Calculated properties

## 2×1-reconstructed (100) face of silicon with one hydrogen atom chemisorbed on every dimer atom, band of the C-C stretch of CH3 bonded to C (mixed with the rock of CH3 bonded to C; the higher in wavenumber of 2 such; one mode per cell) at the reacting site after the step Si-H* + Ru(EtCp)(dmpd) → Si-Ru(EtCp)* + Hdmpd (dmpd = 2,4-dimethylpentadienyl), cell area 1.2 nm²
r2SCAN+rVV10 results
remark: the product may have lower forms
mean length of the stretching bonds: 1.522 Å
Cartesian force constant between the bond's two atoms (along the bond): 18.6 eV/Å²
share of the named motion in the band: 32 %

## CH4(ads) on NiSi2(111) (Si-term., 5.2 CH3/nm² preadsorbed), surface cell area 1.15 nm²
r2SCAN+rVV10//rev-vdW-DF2 results
remark: the same calculation in rev-vdW-DF2 missed its lab check on clean surfaces
adsorption energy (negative if bound): -0.15 eV
change in adsorption energy from the clean surface (positive if weaker): -0.03 eV

## m-HfO2, V_O–H_i, O site with Hf coordination number 3 and average bond distance 2.08 Å, supercell moment 0 μB for charge +3, 1 μB for charge +2
HSE06 results
remark: one charge is never the lowest (negative U); the pair isn't bound at some charges
transition level above valence band (+3/+2): 3.54 eV
transition level below conduction band (+3/+2): 2.18 eV

## Mo2C [Pbcn, #60], point defect B_i, B2H6/H2 atmosphere at 1 bar per gas, in the absence of compound formation
PBEsol on rescaled r2SCAN geometries results
remark: not checked against measurements
log10 of the solubility in B atoms per host atom (100 °C): -2.7

## SiH2Cl2* dissociation to SiHCl2* + H* on the Co/Si termination of CoSi(100), Cp-precovered at 1.9 nm⁻², surface cell area 1.56 nm²
rev-vdW-DF2 results
remark: not checked against measurements
reaction energy (each species adsorbed separately): 0.00 eV

## HCl-treated TiO2 anatase (001) (bare before treatment, 10.9 HCl/nm² adsorbed), removal of one surface atom as H2O(g), 1.28 nm² surface cell
r2SCAN+rVV10 results
remark: not checked against measurements; a rebuilt layer, which a real surface needn't reach; an upper bound; may include the layer's own relaxation; the starting surface has a lower form
removal energy (at the easiest site found, with any ligands taken from the surface): 0.89 eV

## wurtzite AlN [P63mc], Os on Al's site, charge 0, spin 1/2, about Cs symmetry, nucleus: Al with 4 N at 1.89 to 1.92 Å, 3.3 Å from the atom with the most spin, mean of 2 alike
PBEsol on HSE06 geometries results
remark: the isotropic part lacks core polarization
isotropic ²⁷Al hyperfine coupling a: 3.60 MHz
axial ²⁷Al hyperfine coupling b (A∥ = a + 2b): 0.49 MHz

## B at the Σ3 (110) twist grain boundary in bcc W, one solute atom per 0.85 nm²
RPBE results
remark: the same calculation in r2SCAN missed its lab check
segregation energy from an interstitial site in bulk W (negative if bound) (most stable site): -1.50 eV